Calculated properties

hybrid DFT (HSE06) gives NbAu2 (P6/mmm, hexagonal) (remark: not checked against measurements; the lattice has imaginary phonons at 295 K in one or more functionals) a ballistic-limit conductance per cross-sectional area, current crossing the (0001) plane of 0.600 ×10¹⁵ S/m², a ballistic-limit conductance per cross-sectional area, current crossing the (10-10) plane of 0.225 ×10¹⁵ S/m², a ballistic-limit conductance per cross-sectional area, current crossing the (11-20) plane of 0.230 ×10¹⁵ S/m², a ballistic-limit conductance per cross-sectional area, current crossing the (10-11) plane of 0.533 ×10¹⁵ S/m² and a ballistic conductance per area, mean over all planes of 0.404 ×10¹⁵ S/m².
DFT-PBEsol predicts that Mo2RuB2 (Pnnm) (r2SCAN structure, axes c < a < b) has a ballistic-limit conductance per cross-sectional area, current crossing the (111) plane of 0.691 ×10¹⁵ S/m².
DFT-PBEsol gives La2Zn5Sn (Cmcm, orthorhombic) (r2SCAN cell and atomic positions, with b > c > a) a ballistic-limit conductance per cross-sectional area, current crossing the (001) plane of 0.273 ×10¹⁵ S/m², a ballistic-limit conductance per cross-sectional area, current crossing the (100) plane of 0.337 ×10¹⁵ S/m², a ballistic-limit conductance per cross-sectional area, current crossing the (010) plane of 0.228 ×10¹⁵ S/m², a ballistic-limit conductance per cross-sectional area, current crossing the (110) plane of 0.332 ×10¹⁵ S/m², a ballistic-limit conductance per cross-sectional area, current crossing the (101) plane of 0.325 ×10¹⁵ S/m² and a ballistic-limit conductance per cross-sectional area, current crossing the (011) plane of 0.267 ×10¹⁵ S/m².
hybrid DFT (HSE06) predicts that Li2PtGa (F-43m) (remark: not checked against measurements) has a ballistic-limit conductance per cross-sectional area, current crossing the (001) plane of 0.915 ×10¹⁵ S/m², a ballistic-limit conductance per cross-sectional area, current crossing the (110) plane of 0.867 ×10¹⁵ S/m², a ballistic-limit conductance per cross-sectional area, current crossing the (111) plane of 0.866 ×10¹⁵ S/m² and a ballistic conductance per area, mean over all planes of 0.883 ×10¹⁵ S/m².
hybrid DFT (HSE06) predicts that PdBe5 (F-43m) (r2SCAN structure) has a ballistic-limit conductance per cross-sectional area, current crossing the (001) plane of 0.296 ×10¹⁵ S/m², a ballistic-limit conductance per cross-sectional area, current crossing the (110) plane of 0.287 ×10¹⁵ S/m² and a ballistic-limit conductance per cross-sectional area, current crossing the (111) plane of 0.285 ×10¹⁵ S/m².
hybrid DFT (HSE06) predicts that hexagonal close-packed Sr (at the r2SCAN equilibrium geometry) has a ballistic-limit conductance per cross-sectional area, current crossing the (0001) plane of 0.317 ×10¹⁵ S/m², a ballistic-limit conductance per cross-sectional area, current crossing the (10-10) plane of 0.219 ×10¹⁵ S/m², a ballistic-limit conductance per cross-sectional area, current crossing the (11-20) plane of 0.226 ×10¹⁵ S/m² and a ballistic-limit conductance per cross-sectional area, current crossing the (10-11) plane of 0.261 ×10¹⁵ S/m².
r2SCAN + spin-orbit coupling gives NiBi3 (Pnma) (r2SCAN structure, axes b < a < c) (remark: without dispersion, so weakly bound layers or chains may lie too far apart) a ballistic-limit conductance per cross-sectional area, current crossing the (111) plane of 0.350 ×10¹⁵ S/m².
hybrid DFT (HSE06) predicts that Lu3NiGa5 (P-62m, hexagonal) (at the r2SCAN equilibrium geometry) has a ballistic-limit conductance per cross-sectional area, current crossing the (0001) plane of 0.262 ×10¹⁵ S/m², a ballistic-limit conductance per cross-sectional area, current crossing the (10-10) plane of 0.245 ×10¹⁵ S/m², a ballistic-limit conductance per cross-sectional area, current crossing the (11-20) plane of 0.240 ×10¹⁵ S/m² and a ballistic-limit conductance per cross-sectional area, current crossing the (10-11) plane of 0.273 ×10¹⁵ S/m².
DFT (r2SCAN) predicts that Lu2Pd2In (P4/mbm, tetragonal) (at the r2SCAN equilibrium geometry) has a ballistic-limit conductance per cross-sectional area, current crossing the (001) plane of 0.406 ×10¹⁵ S/m², a ballistic-limit conductance per cross-sectional area, current crossing the (100) plane of 0.331 ×10¹⁵ S/m², a ballistic-limit conductance per cross-sectional area, current crossing the (110) plane of 0.314 ×10¹⁵ S/m², a ballistic-limit conductance per cross-sectional area, current crossing the (101) plane of 0.431 ×10¹⁵ S/m² and a ballistic-limit conductance per cross-sectional area, current crossing the (111) plane of 0.427 ×10¹⁵ S/m².
r2SCAN + spin-orbit coupling predicts that CoSb2 (Pnnm) (r2SCAN structure, axes c < a < b) has a ballistic-limit conductance per cross-sectional area, current crossing the (001) plane of 0.440 ×10¹⁵ S/m², a ballistic-limit conductance per cross-sectional area, current crossing the (100) plane of 0.178 ×10¹⁵ S/m², a ballistic-limit conductance per cross-sectional area, current crossing the (010) plane of 0.185 ×10¹⁵ S/m², a ballistic-limit conductance per cross-sectional area, current crossing the (110) plane of 0.184 ×10¹⁵ S/m², a ballistic-limit conductance per cross-sectional area, current crossing the (101) plane of 0.389 ×10¹⁵ S/m² and a ballistic-limit conductance per cross-sectional area, current crossing the (011) plane of 0.393 ×10¹⁵ S/m².
hybrid DFT (HSE06) gives Ca3Pd2 (R-3, rhombohedral) (at the r2SCAN equilibrium geometry) a ballistic-limit conductance per cross-sectional area, current crossing the (0001) plane of 0.291 ×10¹⁵ S/m², a ballistic-limit conductance per cross-sectional area, current crossing the (10-10) plane of 0.249 ×10¹⁵ S/m², a ballistic-limit conductance per cross-sectional area, current crossing the (11-20) plane of 0.250 ×10¹⁵ S/m² and a ballistic-limit conductance per cross-sectional area, current crossing the (10-11) plane of 0.257 ×10¹⁵ S/m².
DFT (r2SCAN) gives LaIr2Ge2 (P4/nmm, tetragonal) (at the r2SCAN equilibrium geometry) a ballistic-limit conductance per cross-sectional area, current crossing the (001) plane of 0.196 ×10¹⁵ S/m², a ballistic-limit conductance per cross-sectional area, current crossing the (100) plane of 0.553 ×10¹⁵ S/m², a ballistic-limit conductance per cross-sectional area, current crossing the (110) plane of 0.536 ×10¹⁵ S/m², a ballistic-limit conductance per cross-sectional area, current crossing the (101) plane of 0.524 ×10¹⁵ S/m² and a ballistic-limit conductance per cross-sectional area, current crossing the (111) plane of 0.521 ×10¹⁵ S/m².
LAK gives LuNiGa2 (Cmcm, orthorhombic) (r2SCAN cell and atomic positions, with b > c > a) a ballistic-limit conductance per cross-sectional area, current crossing the (111) plane of 0.514 ×10¹⁵ S/m².
hybrid DFT (HSE06) gives Sc3As2 (Pnma, orthorhombic) (DFT-r2SCAN optimised structure, b0 < a0 < c0) a ballistic-limit conductance per cross-sectional area, current crossing the (111) plane of 0.308 ×10¹⁵ S/m².
LAK gives D024 TiPd3 (P63/mmc) (r2SCAN structure) a ballistic-limit conductance per cross-sectional area, current crossing the (0001) plane of 0.272 ×10¹⁵ S/m², a ballistic-limit conductance per cross-sectional area, current crossing the (10-10) plane of 0.194 ×10¹⁵ S/m², a ballistic-limit conductance per cross-sectional area, current crossing the (11-20) plane of 0.196 ×10¹⁵ S/m² and a ballistic-limit conductance per cross-sectional area, current crossing the (10-11) plane of 0.210 ×10¹⁵ S/m².
hybrid DFT (HSE06) gives A15 Mo3Pt (Pm-3n) (r2SCAN structure) (remark: the lattice has imaginary phonons at 295 K in one or more functionals) a ballistic-limit conductance per cross-sectional area, current crossing the (001) plane of 0.692 ×10¹⁵ S/m², a ballistic-limit conductance per cross-sectional area, current crossing the (110) plane of 0.758 ×10¹⁵ S/m² and a ballistic-limit conductance per cross-sectional area, current crossing the (111) plane of 0.795 ×10¹⁵ S/m².
LAK predicts that Mo3S4 (R-3) (r2SCAN structure) has a ballistic-limit conductance per cross-sectional area, current crossing the (0001) plane of 0.211 ×10¹⁵ S/m², a ballistic-limit conductance per cross-sectional area, current crossing the (10-10) plane of 0.189 ×10¹⁵ S/m², a ballistic-limit conductance per cross-sectional area, current crossing the (11-20) plane of 0.191 ×10¹⁵ S/m² and a ballistic-limit conductance per cross-sectional area, current crossing the (10-11) plane of 0.198 ×10¹⁵ S/m².
DFT-PBEsol predicts that pyrite-type NiP2 (at the r2SCAN equilibrium geometry) (remark: it has a gap, or nearly one, in some functional, so may be no metal) has a ballistic-limit conductance per cross-sectional area, current crossing the (001) plane of 0.0862 ×10¹⁵ S/m², a ballistic-limit conductance per cross-sectional area, current crossing the (110) plane of 0.0855 ×10¹⁵ S/m² and a ballistic-limit conductance per cross-sectional area, current crossing the (111) plane of 0.0853 ×10¹⁵ S/m².
hybrid DFT (HSE06) gives AlB2-type ScB2 (P6/mmm, hexagonal) (at the r2SCAN equilibrium geometry) a ballistic-limit conductance per cross-sectional area, current crossing the (0001) plane of 0.618 ×10¹⁵ S/m², a ballistic-limit conductance per cross-sectional area, current crossing the (10-10) plane of 0.671 ×10¹⁵ S/m², a ballistic-limit conductance per cross-sectional area, current crossing the (11-20) plane of 0.666 ×10¹⁵ S/m² and a ballistic-limit conductance per cross-sectional area, current crossing the (10-11) plane of 0.652 ×10¹⁵ S/m².
DFT-PBEsol predicts that Sc2Os5B4 (Pbam, orthorhombic) (DFT-r2SCAN optimised structure, c0 < a0 < b0) has a ballistic-limit conductance per cross-sectional area, current crossing the (001) plane of 0.164 ×10¹⁵ S/m², a ballistic-limit conductance per cross-sectional area, current crossing the (100) plane of 0.124 ×10¹⁵ S/m², a ballistic-limit conductance per cross-sectional area, current crossing the (010) plane of 0.199 ×10¹⁵ S/m², a ballistic-limit conductance per cross-sectional area, current crossing the (110) plane of 0.162 ×10¹⁵ S/m², a ballistic-limit conductance per cross-sectional area, current crossing the (101) plane of 0.160 ×10¹⁵ S/m² and a ballistic-limit conductance per cross-sectional area, current crossing the (011) plane of 0.170 ×10¹⁵ S/m².
DFT-PBEsol predicts that Ru2Si (Pnma, orthorhombic) (remark: not checked against measurements) has a ballistic-limit conductance per cross-sectional area, current crossing the (001) plane of 0.545 ×10¹⁵ S/m², a ballistic-limit conductance per cross-sectional area, current crossing the (100) plane of 0.511 ×10¹⁵ S/m², a ballistic-limit conductance per cross-sectional area, current crossing the (010) plane of 0.735 ×10¹⁵ S/m², a ballistic-limit conductance per cross-sectional area, current crossing the (110) plane of 0.650 ×10¹⁵ S/m², a ballistic-limit conductance per cross-sectional area, current crossing the (101) plane of 0.554 ×10¹⁵ S/m² and a ballistic-limit conductance per cross-sectional area, current crossing the (011) plane of 0.684 ×10¹⁵ S/m².
DFT (r2SCAN) gives Sc2Pt3Si2 (Pbam, orthorhombic) (DFT-r2SCAN optimised structure, c0 < a0 < b0) a ballistic-limit conductance per cross-sectional area, current crossing the (001) plane of 0.186 ×10¹⁵ S/m², a ballistic-limit conductance per cross-sectional area, current crossing the (100) plane of 0.0848 ×10¹⁵ S/m², a ballistic-limit conductance per cross-sectional area, current crossing the (010) plane of 0.145 ×10¹⁵ S/m², a ballistic-limit conductance per cross-sectional area, current crossing the (110) plane of 0.114 ×10¹⁵ S/m², a ballistic-limit conductance per cross-sectional area, current crossing the (101) plane of 0.166 ×10¹⁵ S/m² and a ballistic-limit conductance per cross-sectional area, current crossing the (011) plane of 0.184 ×10¹⁵ S/m².
hybrid DFT (HSE06) predicts that Y2B3C2 (Cmmm, orthorhombic) (r2SCAN cell and atomic positions, with b > c > a) has a ballistic-limit conductance per cross-sectional area, current crossing the (001) plane of 0.462 ×10¹⁵ S/m², a ballistic-limit conductance per cross-sectional area, current crossing the (100) plane of 0.479 ×10¹⁵ S/m², a ballistic-limit conductance per cross-sectional area, current crossing the (010) plane of 0.624 ×10¹⁵ S/m², a ballistic-limit conductance per cross-sectional area, current crossing the (110) plane of 0.492 ×10¹⁵ S/m², a ballistic-limit conductance per cross-sectional area, current crossing the (101) plane of 0.476 ×10¹⁵ S/m² and a ballistic-limit conductance per cross-sectional area, current crossing the (011) plane of 0.473 ×10¹⁵ S/m².
LAK gives BaMo3Se3 (P63/m, hexagonal) (at the r2SCAN equilibrium geometry) a ballistic-limit conductance per cross-sectional area, current crossing the (0001) plane of 0.333 ×10¹⁵ S/m², a ballistic-limit conductance per cross-sectional area, current crossing the (10-10) plane of 0.0227 ×10¹⁵ S/m², a ballistic-limit conductance per cross-sectional area, current crossing the (11-20) plane of 0.0222 ×10¹⁵ S/m² and a ballistic-limit conductance per cross-sectional area, current crossing the (10-11) plane of 0.291 ×10¹⁵ S/m².